First-principles data

* clean Ru(0001), trichloro(cyclopentadienyl)hafnium adsorbed on a full inhibitor layer of bis(dimethylamino)dimethylsilane (bound by SiMe2(NMe2)2 → SiC6H17N2* + ½ H2; 1.9 per nm²), surface cell area 1.57 nm²: r²SCAN+rVV10 interatomic distance of the closest molecule–inhibitor hydrogen–hydrogen pair 2.17 Å, z-position of the precursor Hf relative to the top heavy atom of the undisturbed layer 1.9 Å, net charge of the adsorbed molecule by Bader charge analysis -0.01 e